Simulation summary

Calculations on AgGa5Se8 (silver gallium selenide) (space group P-4) with DD-r2SCANH with spin-orbit coupling yield a calculated energy band gap of 1.61 eV. Calculations on MgZnBeTe3 (magnesium zinc beryllium telluride) (space group Cc) with r2SCAN+rVV10 yield a shear modulus G of 23 GPa and a Young's modulus E of 59 GPa. With DFT (PBEsol), we obtain for Hf3HgB4Bi (space group P3m1) a bulk modulus of 115 GPa. With DFT (r2SCAN), we obtain for Al2Ag2TeS3 (space group C2) a mean atomic volume of 23.3 Å³ per atom. Calculations on NaSbTe2 (space group C2/c) with r2SCAN+rVV10 yield a mean atomic volume of 32.3 Å³ per atom. Calculations on Ba3Co(CN)3 (space group P63/m) with DFT (r2SCAN) yield a shear modulus G of 25 GPa and a Young's modulus E of 66 GPa. Calculations on MgPt3 (space group Pm-3m) with DFT (r2SCAN) yield a crystal density of 16.70 g/cc, an E_coh of 5.31 eV atom⁻¹ and a density of states at the Fermi level of 0.943 per eV per atom. Calculations on Ac2CuO4 (actinium copper oxide) (space group Pbcm) with DFT (r2SCAN) yield a crystal density of 9.06 g/cc, a decomposition energy (negative if stable) of 22 meV per atom and an E_coh of 5.99 eV atom⁻¹. Calculations on the (0001) surface plane of ZnMoN2 (zinc molybdenum nitride) (space group P63/mmc) with DFT (r2SCAN) yield an ionisation energy of 4.38 eV. With DFT (r2SCAN), we obtain for LaRhSi2 (lanthanum rhodium silicide) (space group Cmcm) a heat of formation of -0.99 eV atom⁻¹. Calculations on Al5P3Te3 (space group P63) with DFT (r2SCAN) yield a mean atomic volume of 28.7 Å³ per atom. With DFT (r2SCAN), we obtain for the (001) surface of NiPtGe (space group P4/nmm) (slab: large) an energy of hydrogen adsorption with the regularized-restored SCAN (r²SCAN) functional of -0.30 eV, an energy of adsorption of CO (r²SCAN meta-GGA) of -1.53 eV and an atomic hydrogen adsorption energy minus CO adsorption energy from the r²SCAN meta-GGA of 1.23 eV.